DFT results

When the gas-phase abstraction Cu(P(CH3)3)(acac) + NH2 → Cu(P(CH2)(CH3)2)(acac) + NH3 (acac: acetylacetonate) is calculated with ωB97X-D3(BJ), the charge on Cu in the first product from Hirshfeld population analysis is 0.46 e, the length of the newly formed N–H bond in the second product is 1.01 Å, the Mayer bond order of the new N-H bond in the second product is 1.00 and the q_Hirshfeld(N) in product 2 is -0.33 e.